Computed values

| formula | symmetry | system | method | remark | result |
|---|---|---|---|---|---|
| H-MoSTe/WSe2 heterobilayer with AbA CaC stacking (top layer S-Mo-Te from the bottom up) | - | stacking listed bottom to top, anions in uppercase, layers strained to a common in-plane lattice constant | optB86b-vdW | not checked against measurements | valence band edge referenced to the upper vacuum level -3.795 eV; CB edge position vs. top vacuum level -3.472 eV |
| wurtzite GaN with Zn on 12.5% of the cation sites and Mo on 4.17% of the cation sites | - | stress-free, one quasi-random Ga40Zn6Mo2N48 cell, single domain | HSE | not checked against measurements | e33 piezoelectric coefficient 0.70 C/m2; e31 piezoelectric coefficient -0.36 C/m2; e15 piezoelectric coefficient -0.22 C/m2; effective piezoelectric stress coefficient e31,f of a clamped film -0.56 C/m2 |
| dissociation of adsorbed CH3NH into adsorbed CH2NH and an adsorbed H atom on Si-terminated MnP-type RhSi(011) (axes b < a < c) | - | - | r²SCAN+rVV10//rev-vdW-DF2 | not checked against measurements | energy change of the surface reaction, each species adsorbed on its own 0.64 eV |
| bare Mo(110) | - | tricarbonyl(trimethylenemethane)ruthenium adsorbed on a full inhibitor layer of ethanol (bound by EtOH → C2H5O* + ½ H2; 5.9 per nm²), 1.54 nm² cell | r²SCAN+rVV10 | not checked against measurements; it binds more strongly between the inhibitors | E_ads of the molecule (negative = bound) -0.48 eV |
| diplatinum silicide (Pt2Si) | I4/mmm, tetragonal | nitrogen interstitial (N_i) | GGA-PBEsol | not checked against measurements | formation energy above that of the most favorable N site, at the Pt-rich extreme where the formation energy of a native defect falls to zero 0.00 eV; formation energy above that of the most favorable N site, at the Si-rich extreme where the formation energy of a native defect falls to zero 1.49 eV; E_f − E_f,min for N sites at mid-range chemical potentials 0.72 eV |
| H-covered Ge(111) with one adatom bound to each topmost Ge | - | etch step (*Ge)SiI3 + I2(g) → *GeI + SiI4(g) (I2 breaking the last Si-Ge back bond), simulation box with 1.25 nm² in-plane area | HSE06-D3(BJ)//r²SCAN+rVV10 | its k-points omit Γ, so the gap may be too wide | calculated pre-reaction bandgap of the thin slab with surface states 1.82 eV; E_HOMO (slab, before reaction, vs. vacuum) -5.10 eV; position of the slab's lowest empty level prior to reaction, with the vacuum level set to zero -3.28 eV; calculated E_g (thin slab with surface states, after the step, any gaseous product desorbed) 1.82 eV; E_HOMO − E_vac of the slab (after the step, any gaseous product desorbed) -5.14 eV; vacuum-referenced energy of the slab's lowest unoccupied state after reaction and desorption of any volatile product -3.32 eV |
| silicon (Si) | Fd-3m, cubic | cleavage fracture on a (110) plane decorated with Ge_Si substitutional defects, Γ_Ge = 1.19 nm⁻² (1 per 4 primitive 2D cells), cell charge q = 0, cleaved between atomic planes spaced by 1.92 Å | r²SCAN | - | traction at a rigid opening displacement of 2.2 Å 3.73 GPa |
| gaseous SnH2F | - | name: fluorodihydridotin | binary-encounter-Bethe (BEB) theory on Hartree-Fock orbitals with an ωB97M-V threshold | not checked against measurements | electron-impact TICS at 10 eV 0.125 Å²; electron-impact TICS at 12 eV 0.381 Å²; electron-impact TICS at 15 eV 0.948 Å²; electron-impact TICS at 20 eV 2.14 Å²; electron-impact TICS at 30 eV 3.87 Å²; electron-impact TICS at 50 eV 5.11 Å² |
| silver (Ag) | - | substitutional tin (Sn_Ag) | RPBE | the same calculation in PBEsol missed its lab check | triply degenerate eigenvalue of the elastic dipole tensor (> 0 for dilatation of the crystal) 2.6 eV |
| β-Si3N4(0001) surface with 6.0 NH2/nm² and 6.0 NH/nm² | - | reaction N-H* + AlMe3 → N-AlMe2* + CH4 (first ligand exchange), slab model with a 1.50 nm² lateral cell | ωB97M-V//r²SCAN+rVV10 | not checked against measurements | ΔE_ads before reaction (negative if bound) -1.46 eV; reaction energy after desorption of the gaseous product, relative to the separated reactants -1.33 eV; E_rxn at the most stable site found (separated products vs. separated reactants) -1.80 eV; ΔE_rxn from the separated reactants to the adsorbed products, prior to desorption -1.50 eV; E_des (product) 0.17 eV |
| amorphous InGaZnO4 with 6.9 OH groups per square nanometer | - | reaction O-H* + O-HfCl3* → (O)2HfCl2* + HCl (later ligand exchange; following O-H* + HfCl4 → O-HfCl3* + HCl; the grafted Hf is bonded to one O and one OH of the surface), slab model with a 1.16 nm² lateral cell | RPBE//r²SCAN+rVV10 | r2SCAN+rVV10 missed its lab check on barriers; a higher saddle may lie on the way; no saddle was found; one patch of a glass that a learned potential made | activation energy E_a 1.05 eV |
| ZrO2:Ge (6.25 cat%) in the monoclinic P21/c phase | - | epitaxially strained to the (001) plane of the polar phase at 0% biaxial strain, in its own lowest-energy orientation, single Zr30Ge2O64 SQS | HSE06 on r²SCAN+rVV10 geometries | not checked against measurements | total energy relative to the ferroelectric orthorhombic (Pca2_1) film -29.1 meV per formula unit |
| Bi on Ga's site in free-standing monolayer GaSe | - | - | rev-vdW-DF2 | such values missed their lab check | charge-state transition level (+/2+) referenced to the VBM -0.38 eV; charge-state transition level (+/2+) under the CBM 2.24 eV; (+2/+1) charge transition level relative to the vacuum level -6.39 eV; charge-state transition level (0/+) referenced to the VBM 0.20 eV; charge-state transition level (0/+) under the CBM 1.66 eV; (+1/0) charge transition level relative to the vacuum level -5.82 eV |
| clean copper (111) surface | - | HfCl4 adsorbed on a full inhibitor layer of 1,2,4-triazole (bound by triazole → C2H2N3* + ½ H2; 5.4 per nm²), less one molecule per cell,, 10 Pa gas pressure, 1.48 nm² cell | transition-state theory on rev-vdW-DF2//r²SCAN+rVV10 | not checked against measurements; the inhibitors move aside, over an unknown barrier; with estimated vibrations | log10 of the equilibrium fractional coverage by the intact molecule at 250 °C, ignoring reactions -0.1 |
| freestanding ZrO2 membrane with (111) faces and 3 cation layers, derived from the polar oIII polymorph (Pca2_1) | - | polarized along c, with F⁻ adsorbates on the positive surface and fluorine substituted for oxygen on the negative, each at a coverage of 1 per 46 Å² | r²SCAN+rVV10 | not checked against measurements | out-of-plane distance between metal-ion layers 1 and 2, numbered from the positively poled face 2.975 Å; out-of-plane distance between metal-ion layers 2 and 3, numbered from the positively poled face 2.952 Å |
| Al at the (10-12)[1-210] symmetric tilt grain boundary in hcp Ru | - | substitutional solute on the Ru site, 1.46 atoms nm⁻² | r²SCAN | - | minimum Al-Ru distance 2.54 Å; Al solute Bader net charge 2.12 e; normal expansion relative to the clean grain boundary -0.02 Å |
| lithium- and scandium-codoped wurtzite ZnO, with 16.7% and 16.7% of cation sites occupied, respectively | - | 0 GPa, Zn32Li8Sc8O48 quasirandom supercell, single configuration, one polar domain | HSE | not checked against measurements | e33 piezoelectric coefficient 2.30 C/m2; e31 piezoelectric coefficient -0.46 C/m2; e15 piezoelectric coefficient -0.34 C/m2; effective piezoelectric stress coefficient e31,f of a clamped film -2.27 C/m2 |
| bixbyite In2O3 | Ia-3 | N on O's site, neutral, 1 unpaired electron, 1e20 defects/cm³ | PBEsol (partly with r²SCAN force constants) + T-matrix and Boltzmann transport | the same calculation in r2SCAN missed its lab check; leaves out scattering by the defect's spin or reorientation | κ_lat(200 K) 19.4 W/m-K; κ_lat(400 K) 8.72 W/m-K; κ_lat(600 K) 5.87 W/m-K |
| missing O atom at the (010) 180° domain wall of ferroelectric orthorhombic HfO2 (space group Pca2₁) | - | with the tetragonal pattern kept and the polar layers in register, at -1% biaxial strain across the polar axis, charge +2, defect at (0.25, 0.75, 0.25) of the non-polar parent's cell, 3-fold O site, one defect per 53 Å² of wall, wall moving with oxygen staying in its cation tetrahedron | r²SCAN+rVV10 | not checked against measurements; the wall slides freely from some places; uncorrected for its images' field, which can attract the wall | largest overall uphill energy for the domain wall to get past the defect, easier of the two directions 0.876 eV; highest overall energy barrier for domain-wall motion past the defect in the harder direction 0.897 eV |
| alpha-quartz SiO2 | P3221 | Ga on Si's site next to interstitial H, charge +1, spin 1/2, about C1 symmetry, nucleus: Si with 4 O at 1.60 to 1.64 Å, 3.86 Å from the atom with the most spin | PBEsol on HSE06 geometries | HSE06, which gave the structure, may spread the hole too far; the isotropic part lacks core polarization | A_iso(²⁹Si) 5.38 MHz; axial component b of the ²⁹Si hyperfine tensor (A∥ = a + 2b) -0.37 MHz |
| Sc solute at the Ir Σ5(210)[001] STGB (fcc) | - | substitutional solute on the Ir site, 6.05 atoms nm⁻² | r²SCAN + Landauer transport | this method missed its lab check on pure metals' clean boundaries; may not be converged | impurity-induced excess boundary resistance (resistance × area) 0.477 fΩ m²; area-specific resistance 0.933 fΩ m²; electron reflection coefficient R (mean) 65.7 %; Landauer–Büttiker conductance per unit area 0.7041 ×10¹⁵ S/m² |
| gaseous Mo(CO)(PH3) | - | name: carbonyl(phosphine)molybdenum | ωB97M-V without VV10//ωB97X-D3(BJ) | not checked against measurements; a ground state's spin is unsure | mean static electronic polarizability ⟨α⟩ 15.1 Å³ |
| CHCHCH* → CHCHC* + H* on the Al-terminated RuAl(100) surface | - | - | optB88-vdW//rev-vdW-DF2 | the same calculation in rev-vdW-DF2 missed its lab check | transition-state energy relative to the adsorbed reactant 1.63 eV |
| pair of neutral Y and Mo atoms in vacuum | - | lowest electronic state found, classical scattering, repulsive part of the potential, vs. center-of-mass energy | scalar-relativistic r²SCAN | not checked against measurements | σ_m at 100 eV 4.64 Å²; σ_m at 300 eV 3.04 Å²; σ_m at 1000 eV 1.69 Å²; σ_m at 3000 eV 0.879 Å² |
| zinc blende Si0.5Ge0.5 | - | potassium interstitial (K_i), ordered alloy, at the energy minimum of the migration path | HSE | a rival form or path lies close; not checked against measurements | defect relaxation volume in charge state +1 at E_F = E_VBM 28.6 Å³; relaxation volume (charge state +1, electron reservoir at the CBM) 25.8 Å³ |
| isolated Ru adatom on Ta(110) with 25% Cr in the top layer | - | - | GGA-PBEsol | the added element's arrangement is assumed | energy change for site exchange with a surface atom 0.371 eV |
| bare α-Al2O3(0001) | - | Hf atom (bonded to 4 Cl, and to 3 O of the surface) of intact adsorbed HfCl4, coverage 0.73 per nm² | PBEsol ΔSCF on r²SCAN+rVV10 geometries | its lab check passed, but had no case like this; its calibration, in a metal, may not carry over; at best metastable, as a reacted form is lower; less sure for a transition metal in a compound | Hf 4f7/2 core-level binding energy (CLBE, from the surface's pre-adsorption vacuum level, aligned to one measured peak) 22.40 eV |
| amorphous InZnO_x (In/Zn = 5/1) | - | O atom (bonded to 4 In; 2.99 Å from the defect) at an O vacancy (charge 0; the missing O was bonded to 3 In and 1 Zn; nearest metals In at 1.8 Å, Zn at 2.4 Å, In at 2.6 Å, In at 2.7 Å and In at 3.0 Å) | r²SCAN | such values missed their lab check; a learned potential made the glass; it may ionize in a larger cell | C_Q(¹⁷O) -3.43 MHz; asymmetry parameter η of the electric field gradient tensor 0.78 |
| gaseous Mg(acac)2(NCMe) | - | NCMe: acetonitrile, acac: acetylacetonato | PBE0-D3(BJ) | - | permanent dipole moment 6.24 D; energy of the highest occupied molecular orbital -5.96 eV; calculated HOMO–LUMO gap 5.34 eV; ZPVE 715.7 kJ/mol; standard molar entropy at 298 K 677 J/(mol K); calculated harmonic wavenumber of the strongest IR absorption band 1666 cm⁻¹ |
| the hcp Ru(0001) / C11b WSi2(110) junction | - | listed from the bottom up, matched at 3:1 surface cells, strained by up to 2%, close-packed rows parallel | r²SCAN | an idealized interface | net Bader charge per unit area of the lower Ru -3.7 e/nm²; net Bader charge per area of the upper WSi2 3.7 e/nm² |
| a-In–Ga–Zn–O with cation ratio In:Ga:Zn = 2:1:3 | - | O atom (bonded to 4 In at 2.13 to 2.25 Å), quenched sample no. 1, free of defects | r²SCAN with semicore states | such values missed their lab check; a learned potential made the glass | C_Q(¹⁷O) -1.59 MHz |
| (110)-oriented AlCu surface | C2/m, monoclinic | outer planes as cut: Cu/Cu/Al/Cu at depths of 0.0/0.4/0.6/1.0 Å, axes: 12.1 × 4.1 × 6.9 Å | RPBE//rev-vdW-DF2 | not checked against measurements | workfunction 4.28 eV |